Calculated properties

formula, space group, system, method, "mean voltage for removing all the Li, by PBEsol+U+V [V]"
Li2MnSiO4 (lithium manganese orthosilicate), "I-4, no. 82", element: Li, PBEsol+U+V (each end's U and V by linear response), 4.26